Computed values

Formula  Space group  Method  Result
Rh2FeSi  No. 139  DFT-r2SCAN  electrons per atom (filled shells, Rh 4d) 8.4; band centre from the Fermi level (filled shells, Rh 4d) -3.52 eV; electrons per atom (filled shells, Fe 3d) 6.5; band centre from the Fermi level (filled shells, Fe 3d) -4.07 eV; electrons per atom (filled shells, Si 3p) 2.9; band centre from the Fermi level (filled shells, Si 3p) -5.09 eV
ScRuAl3  Pm-3m  DFT-r2SCAN  electrons per atom (filled shells, Sc 3d) 2.0; band centre from the Fermi level (filled shells, Sc 3d) -2.27 eV; electrons per atom (filled shells, Ru 4d) 7.6; band centre from the Fermi level (filled shells, Ru 4d) -2.55 eV; electrons per atom (filled shells, Al 3p) 2.2; band centre from the Fermi level (filled shells, Al 3p) -3.42 eV
La2RhGa12  No. 125  DFT-r2SCAN  electrons per atom (filled shells, Ga 4s) 1.0; band centre from the Fermi level (filled shells, Ga 4s) -6.58 eV; electrons per atom (filled shells, Ga 4p) 2.0; band centre from the Fermi level (filled shells, Ga 4p) -3.51 eV
C3H3InO6  P63  r²SCAN+rVV10  electrons per atom (filled shells, C 2p) 1.9; band centre from the valence band top (filled shells, C 2p) -5.55 eV; electrons per atom (filled shells, O 2p) 4.7; band centre from the valence band top (filled shells, O 2p) -2.89 eV
Rb2(C6HO4Cl2)2(C6H2O4Cl2)·6H2O  No. 2  r²SCAN+rVV10  electrons per atom (filled shells, Rb 4p) 6.0; band centre from the valence band top (filled shells, Rb 4p) -9.36 eV; electrons per atom (filled shells, H 1s) 0.4; band centre from the valence band top (filled shells, H 1s) -8.01 eV; electrons per atom (filled shells, C 2p) 2.2; band centre from the valence band top (filled shells, C 2p) -6.01 eV
BaRh2GeAs  No. 107  DFT-r2SCAN  electrons per atom (filled shells, Ba 5p) 6.0; band centre from the Fermi level (filled shells, Ba 5p) -14.29 eV; electrons per atom (filled shells, Rh 4d) 8.3; band centre from the Fermi level (filled shells, Rh 4d) -3.19 eV; electrons per atom (filled shells, Ge 4s) 1.6; band centre from the Fermi level (filled shells, Ge 4s) -9.05 eV
Zr3Ta2C5  No. 166  DFT-r2SCAN  electrons per atom (filled shells, Zr 4d) 2.8; electrons per atom (filled shells, Ta 5d) 3.6; electrons per atom (filled shells, C 2p) 3.3; band centre from the Fermi level (filled shells, C 2p) -3.73 eV
Tl2Pu2HfSe6  No. 12  r²SCAN+rVV10  electrons per atom (filled shells, Hf 5d) 2.6; electrons per atom (filled shells, Se 4p) 4.5; band centre from the valence band top (filled shells, Se 4p) -2.83 eV